DFT results

With the study of adsorption in HSE06 (starting from r2SCAN's structures), we obtain for a (001)-oriented surface of mullite-type Bi2Ga4O9 (slab: large) a HSE06 adsorption energy of OH of 2.22 eV.
With r2SCAN, we obtain for the (010) surface of TiV47Ga15BC16 (P1) an E_surf of 2.5 J/m².
With G0W0 with spin-orbit coupling, we obtain for SrCaO2 (R-3m) a computed band gap Eg of 5.9 eV.
Calculations on Fe6CoGe (R-3m) with r2SCAN yield a computed band gap Eg of 0.0 eV.
With r2SCAN, we obtain for a (11-20)-oriented surface of Ti2Re (P-3m1) a work function of 4.5 eV.
With PBEsol, we obtain for a (115)-oriented surface of Zr7AgGa2 (P4/mmm) an E_surf of 1.8 J/m².
Calculations on HfSn2O4 (P21/c) with r2SCAN+rVV10 yield a compression modulus of 64 GPa.
With r2SCAN, we obtain for a (20-1)-oriented surface of Li4Sc3Zr7Ir8Cu3Sn6Sb4 (Cm) (remark: may be polar) an E_surf of 1.7 J/m².
Calculations on Ba2AuN (R-3m) with r2SCAN yield a total magnetic moment per atom of 0.0 μB per atom.
Calculations on Cs3Ta2As4O12Cl (P21/c) with r2SCAN yield a formation energy per atom of -2.1 eV/atom.
With r2SCAN, we obtain for LiAlO2 (Fd-3m) a D_calc of 3.46 g/cc, a decomposition energy ΔEd (compound minus competing phases) of 9 meV atom⁻¹ and an E_coh of 5.67 eV/atom. As measured, LiAlO2 (γ, P41212) has a density of 2.55 g/cm³.
Calculations on AuSi7(P2O7)8 (P-1) with a learned potential, harmonic, on a structure that the potential relaxed and DFT didn't yield a frequency of the softest zone-centre optic mode with a machine-learning interatomic potential (negative when imaginary) of 40 cm^-1, an ω_max(Γ) (MLIP, no LO-TO splitting) of 1326 cm^-1, a phonon ω_min over cell-doubling q (ML potential, < 0 if imaginary) of 20 cm^-1, a most negative phonon frequency (MLIP, 0 if no imaginary modes) of 0 cm^-1, a highest phonon frequency from a machine-learned interatomic potential of 1326 cm^-1 and a first moment of the normalised phonon DOS from a machine-learned potential of 588 cm^-1.